First-principles data

[HSE06 hybrid DFT] CuAu-ordered Ga0.5Al0.5As, Mg interstitial (Mg_i), ordered phase of the alloy: shortest Mg–As separation, defect charge +2 = 2.52 angstrom